First-principles data

a-InGaZnO4, Zn atom (bonded to 4 O; 3.33 Å from the defect) at interstitial H (charge -1; as a hydroxyl; nearest metals Ga at 2.4 Å, Zn at 2.6 Å, In at 2.8 Å, Ga at 3.1 Å and Zn at 3.3 Å) | DFT-r2SCAN (remark: not checked against measurements; a learned potential made the glass; metals trap two of the electrons, and in HSE06 such forms are almost never as stable as charge +1; includes a lasting rearrangement of the glass; without the cell's charged background, about 0.2 eV higher per unit of positive charge; with the core hole its sign may differ) | initial-state Zn 1s core-level binding energy shift relative to the Zn average in the defect-free film: 0.24 eV | defect-induced initial-state shift in the Zn 1s binding energy of the same atom: 0.14 eV